LAK on r2SCAN geometries gives an O atom (bonded to 1 In and 2 Ga; to 1 In, 2 Ga and 1 Zn without the defect; 2.83 Å from the defect) at an O vacancy (charge 0; the missing O was bonded to 1 In, 1 Ga and 1 Zn; nearest metals Zn at 1.6 Å, Ga at 1.9 Å, In at 1.9 Å, Ga at 2.6 Å and Ga at 3.0 Å) in InGaZnO4 in the amorphous phase (remark: such values missed their lab check; a learned potential made the glass) a ¹⁷O quadrupolar coupling constant C_Q of 4.30 MHz.